First-principles data

At the r²SCAN molecular dynamics level, one impact of a neutral 25 eV Ar atom on bare m-HfO2(-111) surface (incidence angle 75° to the normal, impact parameters 1.67 Å (Hf, 0.9 Å below the top) and 1.94 Å (O, 0.4 Å below the top), 0 K) (remark: not checked against measurements; one trajectory, not a mean) shows an exit angle of the reflected Ar (from the normal) of 73 degrees and a scattering angle of the reflected Ar (from its incident direction) of 32 degrees. At the r²SCAN molecular dynamics level, one impact of a neutral 50 eV Ar atom on (2×1)-reconstructed Si0.5Ge0.5(100) surface with every dimer atom capped by a single Cl (incident at 75° from the normal, on a line that passes 1.96 Å from Cl 2.0 Å above the top and 1.78 Å from Cl 1.9 Å above the top, slab at 0 K) (remark: not checked against measurements; one trajectory, not a mean) shows an exit angle of the reflected Ar (from the normal) of 78 degrees and a scattering angle of the reflected Ar (from its incident direction) of 27 degrees.